Computed values

Formula	Case	Method	Remark	Nuclear quadrupole interaction constant C_Q(¹¹⁵In) [MHz]
InGaZnO4 quenched into the amorphous state at 270 K ps⁻¹	In atom (bonded to 5 O at 2.05 to 2.20 Å), quenched structure 4, no defects	r2SCAN with semicore states	such values missed their lab check, which had only other elements; a learned potential made the glass	303
In-Ga-Zn oxide (amorphous, 3:1:1 metal atomic ratio)	In atom (bonded to 6 O at 2.05 to 2.45 Å), quenched structure 2, no defects	HSE06 on r2SCAN geometries	such values missed their lab check, which had only other elements; a learned potential made the glass	279